Calculated properties

amorphous Al2O3 film on amorphous SiO2, O atom (bonded to 1 Si at 1.72 Å and 2 Al at 1.83 to 1.85 Å; 4.2 Å from the defect's centre; 1.3 Å into the amorphous Al2O3 from the interface) at an O vacancy with added F (charge -1; 1.1 Å into the amorphous Al2O3 from the interface) in a stack by HSE06 ΔSCF (remark: atoms' shifts narrowly missed their lab check; one small model of the interface; atoms move off their sites) -> O 1s chemical shift from the average binding energy in the bulk-like region of the amorphous Al2O3 in the absence of the defect -0.50 eV
amorphous InGaZnO4 of low density (4.75 g/cm³), Ga atom (bonded to 5 O; 3.29 Å from the defect) at an O vacancy (charge 0; the missing O was bonded to 2 In and 1 Zn; nearest metals In at 1.8 Å, Zn at 2.2 Å, In at 2.5 Å, Ga at 3.3 Å and In at 3.6 Å) by r2SCAN (remark: such values missed their lab check; a learned potential made the glass; includes a lasting rearrangement of the glass) -> ⁷¹Ga QCC (C_Q) 12.2 MHz, quadrupolar asymmetry parameter ηQ 0.83
HCl adsorbed on fluorinated anatase TiO2(001), with 4.7 terminal F per nm², coverage 0.78 per nm², intact by rev-vdW-DF2//r2SCAN+rVV10 (remark: not checked against measurements; the real surface's reconstruction is left out) -> adsorption energy E_ads (negative = exothermic) -0.32 eV
the reaction MoOCl2* → MoOCl* + Cl* on Mo(110) by RPBE//rev-vdW-DF2 (remark: this method puts whole depositions too far uphill) -> ΔrE for separately adsorbed species -0.65 eV
bare TiN(100) surface, reaction [C6H6N]* + Mo(C6H6)2 → [C6H6N]Mo(C6H6)* + C6H6 at a full inhibitor layer of aniline (bound by aniline → C6H6N* + ½ H2; 4.5 per nm²), less one molecule per cell,, supercell area 1.78 nm², p_gas = 10 Pa by transition-state theory on optB88-vdW//r2SCAN+rVV10 (remark: not checked against measurements; a structure isn't fully relaxed; an unconfirmed saddle; other bonds change too; with estimated vibrations) -> log10 of the net turnover frequency in s⁻¹ at 150 °C, neglecting competing reactions -11.5, log10 of the net turnover frequency in s⁻¹ at 250 °C, neglecting competing reactions -9.3, log10 of the net turnover frequency in s⁻¹ at 350 °C, neglecting competing reactions -7.7
gas-phase dissociative ionization e⁻ + SnF4(OMe2) → SnF4⁺ + Me2O + 2 e⁻ by B2GP-PLYP-D3(BJ)//ωB97X-D3(BJ) (remark: not checked against measurements) -> thermochemical threshold at 0 K 15.18 eV
clean cobalt (0001) surface, reaction MoCl5 → MoCl4* + Cl* at a full inhibitor layer of (dimethylamino)trimethylsilane (bound by SiMe3(NMe2) → SiC5H14N* + ½ H2; 2.0 per nm²), 1.47 nm² supercell by optB88-vdW//r2SCAN+rVV10 (remark: not checked against measurements; the inhibitors move aside, over an unknown barrier) -> reaction energy from the separated reactants to the adsorbed products -3.85 eV
gas-phase dissociative ionization e⁻ + MoO2(acac)2 → MoO(acac)2 + O⁺ + 2 e⁻, acac: acetylacetonato by PBE0-D3(BJ)//ωB97X-D3(BJ) (remark: not checked against measurements) -> thermochemical threshold at 0 K 19.08 eV
adsorbate-free Ru(0001), O atom (bonded to C, and to Ru of the surface) of intact adsorbed CF3COOH, areal coverage of 0.99 per square nanometer by RPBE ΔSCF on r2SCAN+rVV10 geometries (remark: not checked against measurements) -> ΔEB(O 1s) relative to C-bonded O in CF3COOH gas with the surface's pre-adsorption work function added -4.12 eV
gas-phase dissociation Zr(MeCp)2Me(OMe) → Zr(MeCp)Me(OMe) + MeCp by ωB97M-V//ωB97X-D3(BJ) (remark: not checked against measurements) -> bond dissociation energy (BDE) at 0 K 3.95 eV
the gas-phase ion-pair formation e⁻ + SnCl2(thf) → SnCl(thf)⁺ + Cl⁻ + e⁻, thf: tetrahydrofuran by r2SCAN-D4//ωB97X-D3(BJ) (remark: not checked against measurements) -> thermochemical threshold at 0 K 6.51 eV
gaseous SiH3Ph, name: phenylsilane by ωB97M-V//ωB97X-D3(BJ) -> C 2p component of the MO emptied upon vertical ionization 93 %, H 1s component of the MO emptied upon vertical ionization 5 %, rms radius of the orbital vacated by ionization without geometry relaxation 2.0 Å